First-principles data

compound	space group	system	method	remark	result
Mn4Ru8SbAs3	Pm-3m	-	AM05	-	average DOS within approximately ±0.4 eV of the Fermi level 0.609 states/eV per atom; spin polarization P close to the Fermi level 74.37 %; maximum atom-resolved spin moment 3.343 μ_B
Cd2BiPS6	Cmc21	-	WC	-	calculated smallest direct gap 1.066 eV
V9Ir	C2/m	-	PET-OMat-S (machine-learned potential)	-	frequency of the lowest Γ-point optical mode (negative values denote imaginary frequencies) 144.1 1/cm
fluorine	R-3m, No. 166	pressurized to 8 GPa	rVV10	doubtful: two programs disagree under rVV10	m_h* (harmonic average over directions) 2.220 m₀
vanadium hafnium platinum selenide (VHfPtSe6)	P3m1, No. 156	-	LDA	-	total magnetic moment per atom 0.13 μB per atom
hafnium zirconium chromium carbide (HfZr2CrC4)	P1, No. 1	P1 ordering	HSE03	-	total magnetic moment per atom 0.27 μB per atom
intermetallic Ti4CoAl3	Cm, No. 8	+1% (001) biaxial strain	r2SCAN	-	maximum distance from Al to its first-shell neighbors 3.201 Å; strain component in the direction normal to (001) -0.989 %
Al5InNP3As2	Pm	-	HSE06	-	calculated smallest direct gap 0.628 eV; m_h* (harmonic average over directions) 0.305 m₀